Calculated properties

* Ge$_8$S$_2$Se$_3$Te$_3$ in Pm, Bi incorporated on the Ge sublattice ($\mathrm{Bi_{Ge}}$) (site 4 of 8), Bi doping level: 6.25%: rVV10 lattice parameter a 9.109 Å, lattice parameter b 4.021 Å, lattice constant c 11.66 Å, mean dopant–neighbour distance over the 3 closest atoms 2.993 Å, ΔV$_{atom}$/V$_{atom}$ 0.847 %